DFT (PBEsol) predicts that Mg$_5$ZnGa$_6$ (space group Immm, #71) has a DOS near E$_F$ (about ±0.4 eV) of 0.345 states/eV per atom.
HISS predicts that Cr substituting for W in C14 Be2W (space group P63/mmc) (1 in 12) has a DOS near E$_F$ (about ±0.4 eV) of 0.158 states/eV per atom.
HSE06 hybrid DFT predicts that BaSrFeO4 (space group Cmcm) has a DOS near E$_F$ (about ±0.4 eV) of 0.062 states/eV per atom and a highest spin magnetic moment among all atomic sites of 3.603 μB.
N12 gives a substitutional Cd dopant (CdMo) in Mo (site fraction 1/32) (remark: doubtful) a DOS near E$_F$ (about ±0.4 eV) of 0.641 states/eV per atom.
DFT (PBEsol) gives Hf substituting for Ti (8-fold site) in Ti5Sb3 (space group P63/mcm) (1 in 20) a DOS near E$_F$ (about ±0.4 eV) of 0.995 states/eV per atom, a spin polarization near the Fermi level of 5.53 %, a total spin moment per cell of 3.877 μB and a highest spin magnetic moment among all atomic sites of 0.256 μB.
HISS gives Sn$_2$Ge$_5$Si (space group Pm, #6) a DOS near E$_F$ (about ±0.4 eV) of 0.012 states/eV per atom.
HSE06 hybrid DFT predicts that Ru$_3$Ir (space group P$\bar{6}$m2, #187) has a DOS near E$_F$ (about ±0.4 eV) of 0.620 states/eV per atom.
r2SCAN meta-GGA gives CaRuB (space group P4/nmm, #129) a DOS near E$_F$ (about ±0.4 eV) of 0.549 states/eV per atom.
HSE06 hybrid DFT gives Sr$_2$Cu$_4$SnGe$_3$ (space group P$\bar{4}$m2, #115) a DOS near E$_F$ (about ±0.4 eV) of 0.338 states/eV per atom.
DFT (PBEsol) predicts that S on the N site (SN) in Nb$_5$C$_4$N (space group R$\bar{3}$m, #166) (site fraction 1/4) has a DOS near E$_F$ (about ±0.4 eV) of 0.371 states/eV per atom.
vdW-DF-C09 gives Ti$_2$Cr$_2$CuTe$_8$ (space group Imm2, #44) a DOS near E$_F$ (about ±0.4 eV) of 0.430 states/eV per atom, a spin polarization near the Fermi level of 28.72 % and a highest spin magnetic moment among all atomic sites of 2.955 μB.
HSE06 hybrid DFT gives a neutral Nb-on-Ir antisite defect (NbIr) in Nb$_2$Mo$_4$IrAl (space group Pm, #6) (supercell of 32 atoms) a DOS near E$_F$ (about ±0.4 eV) of 0.718 states/eV per atom.
SOGGA11 gives Ga on the Al site (GaAl) in Y$_2$Cu$_3$Zn$_4$Al (space group P$\bar{4}$m2, #115) (site fraction 1/4) a DOS near E$_F$ (about ±0.4 eV) of 0.542 states/eV per atom.
DFT (PBEsol) predicts that a neutral N vacancy (VN) (next to 4 Hf and 2 Mg) in MgHf$_3$N$_4$ (space group Pm$\bar{3}$m, #221) (supercell of 32 atoms) has a DOS near E$_F$ (about ±0.4 eV) of 0.190 states/eV per atom.
HSE06 hybrid DFT gives Ga on the Al site (GaAl) (next to 6 Al, 2 Pt and 6 Ru) in Ru$_3$PtAl$_4$ (space group Pmmm, #47) (site fraction 1/16) a DOS near E$_F$ (about ±0.4 eV) of 0.280 states/eV per atom.
DFT (PBEsol) gives a neutral F interstitial (F$_{\mathrm{i}}$) in Si$_3$C$_2$Ge (space group P$\bar{4}$m2, #115) (supercell of 48 atoms) a DOS near E$_F$ (about ±0.4 eV) of 0.172 states/eV per atom.